Computed values

ωB97M-V//ωB97X-D3(BJ) run on dissociation of an isolated BiF5 molecule into BiF4 and F⁻ upon capture of a free electron (remark: not checked against measurements; unsure, as CCSD(T) disagrees) finished: thermochemical threshold Eth(0 K) = -0.82 eV
r2SCAN meta-GGA run on vacant O site near the boundary between non-crystalline HfO2 and non-crystalline In2O3, 6.5 Å into the amorphous In2O3 from interface 1, total charge +2, reaction: H in the O vacancy + H on a nearby anion → the vacancy + H2 (remark: one path at one site in one model; the reactants have a lower arrangement; the products have a lower arrangement; only H's modes are counted; not checked against measurements) finished: ZPE correction to Ea,fwd with ordinary hydrogen (protium) = -0.106 eV, zero-point energy correction to the forward activation energy, with deuterium = -0.075 eV, zero-point contribution to the barrier of the back reaction with hydrogen = -0.018 eV, ΔZPE‡_rev (D) = -0.013 eV, zero-point energy contribution to ΔE of reaction, with hydrogen = -0.087 eV, ΔE_ZPE (reaction, D) = -0.062 eV
PBEsol ΔSCF on r²SCAN+rVV10 geometries run on hydroxylated monoclinic HfO2(-111) surface (2.3 terminal OH/nm², 2.3 bridging OH/nm²), F atom (bonded to C, and to Hf of the surface) of intact adsorbed CHF3, at a coverage of 0.76/nm² (remark: not checked against measurements) finished: F 1s core-level shift (CLS) from the line of F bound to C in gas-phase CHF3 = -1.29 eV
PBEsol on r²SCAN geometries run on IrAl in Pm-3m, Zr on Al's site at the antiphase boundary on (110), with a shift of 1/2[1-11], after sliding sideways from the ideal structure (remark: not checked against measurements) finished: E_seg at the site nearest the fault plane, negative for binding = -0.619 eV
binary-encounter-Bethe (BEB) theory on Hartree-Fock orbitals with an ωB97M-V threshold run on gaseous Ir(C2H4), name: (ethylene)iridium (remark: not checked against measurements; Hartree-Fock's electronic state may differ from DFT's) finished: ionization rate constant Kiz for Maxwellian electrons at Te = 2 eV = 7.2e-16 m³/s, ionization rate constant Kiz for Maxwellian electrons at Te = 3 eV = 4.3e-15 m³/s, ionization rate constant Kiz for Maxwellian electrons at Te = 5 eV = 2.2e-14 m³/s, ionization rate constant Kiz for Maxwellian electrons at Te = 10 eV = 9.7e-14 m³/s
r2SCAN meta-GGA run on a-InGaZnO4 (cooling rate 3 K/ps), Zn atom (bonded to 4 O at 1.89 to 2.06 Å) (the lower in coupling of 2 such), quenched sample no. 4, free of defects (remark: such values missed their lab check; a learned potential made the glass) finished: ⁶⁷Zn quadrupolar coupling constant C_Q = -21.5 MHz, asymmetry ηQ of the quadrupole coupling tensor = 0.65
r²SCAN ΔSCF on r²SCAN+rVV10 geometries run on clean NiAl(110) surface, N atom (in N2; bonded to N, and to Ni of the surface) of reacted N2O (split into N2 (on Ni) and O (on Al and Ni)), at a coverage of 1.08/nm² (remark: not checked against measurements; other products may be lower) finished: N 1s BE shift vs. N bound to N in N2O(g), with the adsorbate-free surface's work function added = -3.02 eV, N 1s core-level shift in the initial-state approximation (referenced to N bonded to N in gas-phase N2O, with the pre-adsorption work function added) = 1.29 eV, ΔBE_final-state(N 1s) relative to N bonded to N in N2O(g) after adding Φ of the adsorbate-free surface = -4.31 eV
r2SCAN meta-GGA run on Ru in P63/mmc, Ni substituting for Ru at the unstable stacking fault for 1/3[-12-10] slip on (10-10) finished: Bader charge on Ni at the site closest to the fault plane = 0.03 e, dNN(Ni), site closest to fault plane = 2.555 Å, Bader charge of Ni far from the fault = 0.01 e, shortest interatomic distance to Ni at a site far from the fault = 2.63 Å, ΔV_rel at a site remote from the fault plane = -2.4 Å^3
transition-state theory on r²SCAN+rVV10 run on amorphous Al2O3 surface with an OH density of 7.2 nm⁻², butyltrihydroxysilane adsorbed, surface cell area 1.11 nm², p = 10 Pa (remark: not checked against measurements; one patch of a glass that a learned potential made; the slab has a lower form) finished: log10 of the equilibrium fractional coverage by the intact molecule at 250 °C, ignoring reactions = 0.0
ωB97X-D3(BJ) run on gaseous AlBr3(OMe2)⁺, doublet, cation of: tribromo(dimethyl ether)aluminium finished: shortest center-to-ligand Al-Br distance = 2.196 Å, maximum centre-to-ligand Al–Br distance = 2.325 Å, Al–O distance = 1.832 Å, minimum Br-Al-Br angle = 77 degrees, max. bond angle Br-Al-Br = 123 degrees, smallest angle subtended at aluminum by its bromine and oxygen neighbours = 108 degrees
r²SCAN+rVV10 run on amorphous SiO2 with 4.1 OH per nm², full inhibitor layer of butyl(dimethylamino)dimethylsilane (bound by SiMe2(nBu)(NMe2) + H* → SiC6H15* + C2H7N), 1.45 nm² cell, 2.1 molecules per nm² (remark: one patch of a glass that a learned potential made; the slab has a lower form) finished: average length of the Si–O bonds anchoring the molecules to the surface = 1.68 Å, mean Bader charge of the largest adsorbed fragment of a molecule = 0.87 e, inhibitor-induced change in the dipole moment of the cell, relative to the uninhibited surface, positive if its positive end points away from the surface = 0.48 e Å
CCSD(T)//ωB97X-D3(BJ) run on the gas-phase dissociation CH2FCF3 → CF3CHF + H, parent molecule: 1,1,1,2-tetrafluoroethane (remark: not checked against measurements) finished: bond dissociation energy (BDE) at 0 K = 4.35 eV
harmonic transition-state theory on optB88-vdW//rev-vdW-DF2 run on reaction Rh(acac)* → Rh* + acac* on Rh(211), acac: acetylacetonate (remark: the same calculation in rev-vdW-DF2 missed its lab check on barriers) finished: log10 of the rate constant of the forward reaction in s⁻¹ at 200 °C = 7.9, log10 of the rate constant of the forward reaction in s⁻¹ at 300 °C = 8.8, log10 of the rate constant of the forward reaction in s⁻¹ at 400 °C = 9.4, log10(k_rev/s⁻¹) at 300 °C, per site at unit coverages = 8.5
r²SCAN+rVV10 run on MoO2Cl2 adsorbed on a free sheet of graphene, coverage 0.77 per nm², intact finished: closest-contact distance between adsorbate Mo and surface C atoms not bonded to each other = 3.86 Å, largest adsorption-induced change in Mo-O bond length = 0.004 Å, largest adsorption-induced change in Mo-Cl bond length = 0.003 Å
r2SCAN meta-GGA run on polar orthorhombic (Pca21) HfO2 with Sc on 9.38% of the cation sites and P on 9.38% of the cation sites, fully relaxed, one Hf26Sc3P3O64 special quasirandom structure (SQS), single-domain, x_1 along the long axis and x_3 along P, with P referenced to fluorite (remark: not checked against measurements; functionals disagree widely) finished: piezoelectric stress coefficient e33 = -0.61 C/m2
r²SCAN with HSE06 band edges run on α-quartz GeO2 in P3121, Cu_i (remark: a lower state may be missing; less sure for a partly filled d or f shell; an unsure finite-size correction; the host's gap may be too narrow) finished: (2+/+) defect level above the top of the valence band = 1.98 eV, (2+/+) defect level below the bottom of the conduction band = 3.51 eV